Simulation summary

At the SevenNet-0+D3(BJ) (machine-learned potential) level, neutral V_Sb in a sheet of Sb₂Te₃ (Te-rich limit, 35-atom supercell) shows an energy of formation of 0.9 eV.
According to RPBE, a neutral C vacancy (next to 3 Si and 1 Ti) in TiSiC2 (R3m) (under -1% of biaxial strain in the (0001) plane (on the ordered crystal's own axes), 64-atom cell, from the pure elements) (remark: doubtful: it includes the strain energy of another functional's geometry) has an energy of formation of 2.2 eV.
At the DFT (PBEsol) level, neutral Nb_Al in Nb₂CuAl (#47) (32-atom cell, μ_i = μ_i(pure element)) shows an energy of formation of 1.1 eV.
At the r2SCAN meta-GGA level, a neutral Ta-on-Al antisite (next to 4 Al, 4 Ta and 4 Ti) in TiTaAl2 (C2/m) (36-atom cell, from the pure elements) shows an energy of formation of 1.0 eV.